ordered Cs0.5Li0.5CdCl3 in C2/c / r2SCAN+rVV10 / ⟨q_Bader⟩(Cs) 0.88 e / ⟨q_Bader⟩(Li) 0.90 e / ⟨q_Bader⟩(Cd) 1.21 e / ⟨q_Bader⟩(Cl) -0.70 e
TiNbB3 in Cmcm / r²SCAN / magnitude of CQ(Nb) 32.5 MHz / highest Nb NQR frequency 5.40 MHz